First-principles data

- Al3P2As (space group Imm2), +1% biaxial strain in the (100) plane: PET-MAD-S 1.6+D3(BJ) (machine-learned potential) strain energy 2.101 meV atom⁻¹, average of the two in-plane principal stresses (tension taken as positive) 1.604 GPa
- spinel zinc gallate, +1.5% uniaxial strain along [110]: GFN1-xTB (tight binding) strain energy 0.794 meV atom⁻¹, σ_uniaxial (tensile > 0) 1.433 GPa
- wurtzite GaN (space group P63mc), +4.5% shear strain between [0001] and [1-100]: PET-OMat-S (machine-learned potential) strain energy 7.361 meV atom⁻¹, shear component of the stress tensor 4.330 GPa
- Ge3 Pt1 Sr1 (space group I4mm, #107), +1.2% uniaxial strain along [001]: PET-MAD-S 1.6 (machine-learned potential) strain energy 0.896 meV atom⁻¹, σ_uniaxial (tensile > 0) 1.148 GPa
- wurtzite aluminum antimonide (space group P63mc, #186), -0.75% biaxial strain in the (0001) plane: r²SCAN strain energy 1.333 meV atom⁻¹, average of the two in-plane principal stresses (tension taken as positive) -0.987 GPa
- K2 Mg1 Na2 P4 Zn3 (space group Fmm2, #42), +2% uniaxial strain along [100]: PBEsol+U strain energy 1.849 meV atom⁻¹, σ_uniaxial (tensile > 0) 1.459 GPa
- SiN2 (space group Pa-3), +2.4% biaxial strain in the (001) plane: LDA strain energy 20.14 meV atom⁻¹, average of the two in-plane principal stresses (tension taken as positive) 18.26 GPa
- Ac1 F2 I1 (space group P-3m1, #164), -2.4% uniaxial strain along [1-100], other dimensions held: r2SCAN+rVV10 strain energy 5.203 meV atom⁻¹, σ_uniaxial (tensile > 0) -2.993 GPa